* Ti₃B₂C₂ (R3̄m): r2SCAN+rVV10 formation energy -1.05 eV/atom
* Tl₂CoBr₄ (P2₁/m): r2SCAN+U+rVV10 formation energy -0.83 eV/atom
* ZrCuSiAs (P4/nmm): r²SCAN formation energy -0.68 eV/atom
* CsAl₂F₇ (P2/m): r2SCAN0 formation energy -3.81 eV/atom
* TiCoH₆ (F4̄3m): GGA-PBE formation energy -0.10 eV/atom
* Tl₂SnTe₂ (P1), spin-restricted: r2SCAN+rVV10 formation energy -0.30 eV/atom
* Sr(OH)F·2H₂O (Cmc2₁): r2SCAN+rVV10 formation energy -1.76 eV/atom
* Sc₂Ti₃Te₄ (C2/m): GGA-PBEsol formation energy -0.85 eV/atom
* Ti₅Sn₂S₁₂ (C2/m): r²SCAN formation energy -1.26 eV/atom
* BaHgF₄ (I4/mcm): r2SCAN+rVV10 formation energy -2.90 eV/atom
* Ba3Fe2O5 (Immm): r2SCAN+U formation energy -2.36 eV/atom
* Rb₂Li₁₄Pb₃O₁₄ (Immm): r²SCAN formation energy -1.76 eV/atom
* trititanium pentaoxide (Ti₃O₅) (C2/m): GGA-PBE formation energy -2.95 eV/atom [lab value: formation enthalpy = -2459.4 kJ/mol, or -3.1862 eV/atom (298 K)]
* B2CN2 (R3m): r²SCAN formation energy -0.95 eV/atom
* ZrCo₂Be₂ (I4/mmm): r²SCAN formation energy -0.22 eV/atom
* V₇Be (Pm3̄): GGA-PBE formation energy 0.02 eV/atom
* NaMgN (P4̄2₁m): r²SCAN formation energy -0.46 eV/atom
* Cr₂RuP (I4̄2m): GGA-PBE formation energy -0.29 eV/atom
* Mn₂Fe₂O₅ (Cmcm): r2SCAN+rVV10 formation energy -1.82 eV/atom
* Gd₂Cu₉Al₈ (R3̄m): r²SCAN formation energy -0.37 eV/atom
* K2BaGe4 (R3m): r²SCAN formation energy -0.37 eV/atom
* Bi4Th3O8S4 (I4/mmm): r2SCAN+rVV10 formation energy -2.41 eV/atom
* Mg₂Cd₂SeS₃ (R3̄m): r2SCAN+rVV10 formation energy -1.18 eV/atom
* Sc₂VSi₂ (Immm): GGA-PBE formation energy -0.59 eV/atom